Computed values

Task: estimate the HSE result for LiMnVF6 (#102).
Answer: calculated minimum direct energy gap 3.59 eV

Q: What does HSE give for KCeNpS4 (Imma)?
A: The calculated minimum direct energy gap is 2.11 eV.

Task: estimate the HSE result for GaBO3 (gallium orthoborate) (#62).
Answer: calculated minimum direct energy gap 5.88 eV and calculated band gap in the presence of spin-orbit coupling 5.80 eV

Task: estimate the HSE result for Cr(O2)F4 (#2).
Answer: calculated minimum direct energy gap 0.78 eV

Task: estimate the HSE result for Ba4Lu6O13 (Iba2).
Answer: calculated minimum direct energy gap 3.79 eV, calculated band gap in the presence of spin-orbit coupling 3.71 eV and calculated spin-orbit-corrected direct band-gap energy 3.71 eV

Q: What does HSE give for Ba2MgMo4O10(SeO3)4 (#1)?
A: The calculated minimum direct energy gap is 1.98 eV.

Task: estimate the HSE result for Cr2AmF12 (#2).
Answer: calculated minimum direct energy gap 1.90 eV

Q: What does HSE give for C4H10N3O5P (P-1)?
A: The calculated minimum direct energy gap is 4.25 eV and the calculated band gap in the presence of spin-orbit coupling is 4.18 eV.

Q: What does HSE give for C13H10BrNO (#2)?
A: The calculated minimum direct energy gap is 4.01 eV and the calculated band gap in the presence of spin-orbit coupling is 3.99 eV.

Task: estimate the HSE result for Na2AcNpCl8 (#10).
Answer: calculated minimum direct energy gap 3.79 eV

Q: What does HSE give for Rb3ThPu2Te6 (#12)?
A: The calculated minimum direct energy gap is 0.35 eV.

Q: What does HSE give for C7H9BrCuN (#15)?
A: The calculated minimum direct energy gap is 2.72 eV and the calculated band gap in the presence of spin-orbit coupling is 2.71 eV.

Q: What does r²SCAN+rVV10 give for K2BaO2 (P-3m1)?
A: The calculated minimum direct energy gap is 3.17 eV.

Task: estimate the r²SCAN+U result for Ba2AlUO6 (#225).
Answer: calculated minimum direct energy gap 2.87 eV and calculated band gap in the presence of spin-orbit coupling 2.57 eV

Q: What does GW (G0W0 from r²SCAN) give for Cu2FeGeS4 (#121)?
A: The calculated minimum direct energy gap is 1.23 eV, the calculated band gap in the presence of spin-orbit coupling is 1.17 eV, the renormalisation factor Z at the valence-band maximum is 0.62 and the QP weight at the CBM is 0.67.

Task: estimate the HSE result for VS2F5 (#1).
Answer: calculated minimum direct energy gap 0.95 eV

Q: What does HSE give for In2RuI8 (C2/m)?
A: The calculated minimum direct energy gap is 2.05 eV, the calculated band gap in the presence of spin-orbit coupling is 1.96 eV and the calculated spin-orbit-corrected direct band-gap energy is 2.03 eV.

Task: estimate the r²SCAN+U result for AgVO(AsO4) (#14).
Answer: calculated minimum direct energy gap 1.48 eV

Q: What does HSE give for C5H8S2 (P21/c)?
A: The calculated minimum direct energy gap is 4.94 eV and the calculated band gap in the presence of spin-orbit coupling is 4.84 eV.

Q: What does HSE give for Li2CeSe2S (#65)?
A: The calculated minimum direct energy gap is 1.70 eV, the calculated band gap in the presence of spin-orbit coupling is 1.42 eV and the calculated spin-orbit-corrected direct band-gap energy is 1.58 eV.

Q: What does HSE give for Ba3HfIr2O9 (#194)?
A: The calculated minimum direct energy gap is 1.44 eV, the calculated band gap in the presence of spin-orbit coupling is 1.21 eV and the calculated spin-orbit-corrected direct band-gap energy is 1.53 eV.

Q: What does r²SCAN+rVV10 give for CsLiAc2S4 (Cmcm)?
A: The calculated minimum direct energy gap is 2.54 eV and the calculated band gap in the presence of spin-orbit coupling is 2.50 eV.

Task: estimate the HSE result for SmPoCl (#129) (remark: 4f levels left out).
Answer: calculated minimum direct energy gap 0.77 eV

Task: estimate the HSE result for Cs2MgCd2Se4 (C2/m).
Answer: calculated minimum direct energy gap 2.60 eV and calculated band gap in the presence of spin-orbit coupling 2.52 eV